With r2SCAN+rVV10, we obtain for a neutral S-on-Mo antisite (site 1 of 2) in Ta2Mo2S3Se5 (P3m1) (36-atom cell, from the pure elements) a formation enthalpy of 5.53 eV.